Simulation summary

Task: estimate the the study of a defect (r²SCAN, against HSE06's band edges) result for V_O in La3Sc5O12 (#6).
Answer: O vacancy formation energy under O-poor conditions with the Fermi level at mid-gap -1.28 eV

Q: What does the study of a defect (r²SCAN, against HSE06's band edges) give for V_O in Li2ZrO3 (#65)?
A: The O vacancy formation energy under O-poor conditions with the Fermi level at mid-gap is -1.44 eV.

Task: estimate the the study of a defect (r²SCAN, against HSE06's band edges) result for O vacancy in Y3AlO6 (R-3).
Answer: O vacancy formation energy under O-poor conditions with the Fermi level at mid-gap 0.33 eV

Q: What does the study of a defect (r²SCAN, against HSE06's band edges) give for O vacancy in Lu3Ga5O12 (Ia-3d)?
A: The O vacancy formation energy under O-poor conditions with the Fermi level at mid-gap is 0.82 eV.